Computed values

Within EAM (force field), the Au-Cu-Ag compound Au3CuAg2 (C2/m, No. 12) is found to have a bulk modulus K of 148 GPa.

barium magnesium oxide (Ba3MgO4) (R-3c, No. 167) was studied in rigid-ion Morse (force field), where its G_VRH equals 30.03 GPa, its modulus of elasticity (Hill average) equals 76.98 GPa, its C11 equals 110.5 GPa, its C12 equals 41.13 GPa, its C13 equals 32.62 GPa and its C33 equals 97.78 GPa.